the reactant complex of the gas-phase ligand exchange NbH3F2 + BH3 → NbH4F + BH2F, singlet by ωB97X-D3(BJ) → d(Nb–F) for the bond broken by the reaction 1.86 Å, Nb-F Mayer bond order (bond broken by the reaction) 0.94, d(B–H) for the bond broken by the reaction 2.71 Å, B-H Mayer bond order (bond broken by the reaction) 0.00, Nb-H internuclear distance for the bond formed in going from reactants to products 1.73 Å, Mayer bond order (MBO) of the Nb–H bond created during the reaction 0.99
Al diffusion along the Σ9 (221)[1-10] STGB in fcc Cu by RPBE (remark: the same calculation in r2SCAN missed its lab check) → excess energy of Al on a substitutional site over the most favorable Al configuration there 0.00 eV, energy difference between the substitutional Al–vacancy pair on Cu sites and the most stable state of Al there 0.46 eV, relative energy of the Al interstitial or interstitialcy, referenced to the most stable Al state there 0.85 eV
W30Si45C25 (amorphous), static configuration from a melt quench by r2SCAN + Kubo-Greenwood on PBEsol geometries (remark: this method missed its lab check on glasses; glasses richer in Si come out far too low; some light atoms bonded to each other; a learned potential made the glass) → residual resistivity 298 μΩ cm
α-cristobalite SiO2(101) surface with 4.9 Cl atoms per nm², recoil ejection of Si from the surface, single trajectory, Si bonded to 4 O atoms of the slab and 3.37 Å lower than the highest atom, given 28.59 eV of kinetic energy along the outward normal, 1.63 nm² supercell, T = 0 K by r2SCAN molecular dynamics → rise in potential energy 3.95 fs into the simulation 4.42 eV, rise in potential energy 8.39 fs into the simulation 7.47 eV, rise in potential energy 13.17 fs into the simulation 9.83 eV, rise in potential energy 17.52 fs into the simulation 12.49 eV, rise in potential energy 23.6 fs into the simulation 15.84 eV, rise in potential energy 31.13 fs into the simulation 18.12 eV
bilayer AlS (GaSe type), antiparallel, AbbA BaaB, anion positions in capital letters, lowest atomic plane first by r2SCAN+rVV10 → spacing of the atomic planes bounding the van der Waals gap 3.275 Å, ω_shear (rigid layers) 19.3 cm^-1, rigid-layer compressional mode frequency 39.4 cm^-1
Al3Ta (I4/mmm, No. 139), D022 lattice held at a constant hydrostatic pressure of 4 GPa and strained in tension along [001], other stresses relaxed, stress and strain counted from the state at pressure by PBEsol → true stress at 15% tensile strain 30.6 GPa
hydroxylated wurtzite ZnO(0001) (5.6 bridging OH/nm²), surface O atom (bonded to H and Zn, and to Al of the adsorbate; 0.6 Å above the adsorbate-free surface's top heavy atom; one of 2 alike) beside intact adsorbed AlCl3, at a coverage of 0.92/nm² by r2SCAN on r2SCAN+rVV10 geometries (remark: the slab has an unscreened polarization field; partly dissociated, with a bond stretched by over 18%; at best metastable, as a reacted form is lower; a bond of the surface opens) → ground-state partial charge on O from Bader analysis -1.44 e, Q_Bader of O (final state, incl. core-hole charge) -0.90 e
splitting of surface-bound SiH3N(CH3)2 into adsorbed SiH2N(CH3)2 and one hydrogen adatom on the silicon-terminated (110) face of Mo3Si precovered with 16.3 oxygen atoms per square nanometer, slab area 1.35 × 10⁻¹⁴ cm² per cell by r2SCAN+rVV10//rev-vdW-DF2 (remark: the same calculation in rev-vdW-DF2 missed its lab check on clean surfaces' barriers; the surface itself rearranges; counts from the reactant's rearranged layer; the top may be too high, as its layer is in a higher form than the reactant's; the search may have missed a lower arrangement of the layer; may include a further rebuilding of the surface; any barrier to entering the layer is left out) → transition-state level on the energy profile, with the gas-phase reactant as zero -1.04 eV